Simulation summary

DD-r2SCAN run on 4H-SiC, defect pair of a P-on-Si substitution and interstitial H, lowest formation energy configuration for each q (remark: not checked against measurements) finished: lowest principal value of the elastic dipole (positive if it expands the crystal) (charge 0) = -1.6 eV, middle principal value of the elastic dipole (positive if it expands the crystal) (charge 0) = 0.1 eV, highest principal value of the elastic dipole (positive if it expands the crystal) (charge 0) = 2.1 eV